In₂BaO₄ (No. 11), nitrogen at the oxygen position, Wyckoff position 2e at (0.15, 0.25, 0.07) by r2SCAN with HSE06 band edges (remark: further charges may be stable) → unpaired electrons (charge +3) 2, unpaired electrons (charge 0) 1, unpaired electrons (charge -1) 0.00